With HSE06 ΔSCF on r2SCAN+rVV10 geometries, we obtain for an N atom (in Cl2H2NZr; bonded to 2 H and Zr) of the adsorbed product of the step N-ZrCl3* + NH3 → N-ZrCl2(NH2)* + HCl (earlier: ZrCl4 binds at N-H and loses Cl as HCl) on β-Si3N4(0001) surface with 6.0 NH2 and 6.0 NH groups per nm² (coverage 0.67 per nm²) (remark: its lab check passed, but had no case like this; the product may have lower forms) a core-level N 1s binding energy (from the vacuum level of the adsorbate-free surface, calibrated to one measured line) of 400.88 eV and a core-level N 1s binding-energy shift (relative to the substrate's own line) of 0.44 eV.

Calculations on an N atom (in C12H31MoN4; bonded to C and Mo; accepting an H bond from O; one of 2 alike) of reacted Mo(NtBu)2(NMe2)2 (turned into C12H31MoN4 (with H from the slab, on O)) on amorphous SiO2 with 4.1 OH per nm² (coverage 0.34 per nm²) with r2SCAN ΔSCF on r2SCAN+rVV10 geometries (remark: its lab check passed, but had no case like this; one small patch, and a learned potential made the glass; the surface is metastable, as it has a lower form; other products may be lower) yield a core-level N 1s binding energy (from the vacuum level of the adsorbate-free surface, calibrated to one measured line) of 402.28 eV.